Formula, System, Functional, Remark, Result
"freestanding HfO2 membrane with (001) faces and 6 cation layers, derived from the monoclinic P21/c polymorph", "2×1 in-plane supercell, bare slab, 1 Be replacing Hf plus 1 O vacancy in a 53 Å² cell, dopants in the topmost cation layer", r2SCAN+rVV10, not checked against measurements, "average bond-vector distortion on doping, cation layer 1 counted from the dopant side 0.55 Å; average bond-vector distortion on doping, cation layer 2 counted from the dopant side 0.14 Å; average bond-vector distortion on doping, cation layer 3 counted from the dopant side 0.03 Å; average bond-vector distortion on doping, cation layer 4 counted from the dopant side 0.01 Å; average bond-vector distortion on doping, cation layer 5 counted from the dopant side 0.00 Å; average bond-vector distortion on doping, cation layer 6 counted from the dopant side 0.00 Å"
gaseous B(SH)3, name: tris(sulfanyl)borane, G0W0@ωB97X-D3(BJ)//ωB97X-D3(BJ), -, "BE of occupied level 1 (levels counted from the highest, degeneracies grouped) 9.9 eV; BE of occupied level 2 (levels counted from the highest, degeneracies grouped) 12.0 eV; BE of occupied level 3 (levels counted from the highest, degeneracies grouped) 12.1 eV; BE of occupied level 4 (levels counted from the highest, degeneracies grouped) 12.8 eV; BE of occupied level 5 (levels counted from the highest, degeneracies grouped) 15.3 eV; BE of occupied level 6 (levels counted from the highest, degeneracies grouped) 16.6 eV"
diamond-cubic germanium, "carbon-silicon pair (C_{Ge}–Si_{Ge}), at the measured lattice, charge 0, C3v symmetry, local vibrational mode: the 3rd highest of 4, 2-fold degenerate", RPBE, -, "harmonic vibrational frequency (64-site supercell, single k-point) 361 cm⁻¹"
surface-bound Ir(C2H4)2(acac) on Ir(100), acac: acetylacetonate, rev-vdW-DF2, -, minimum Ir-Ir bond length between adsorbate and surface 2.65 Å; nearest-neighbour C_ads–Ir_surf distance 2.10 Å; nearest-neighbour H_ads–Ir_surf distance 1.98 Å; nearest-neighbour O_ads–Ir_surf distance 2.04 Å; max. Ir-C bond length (adsorbate) 2.21 Å; d_max(C-C) within the adsorbate 1.52 Å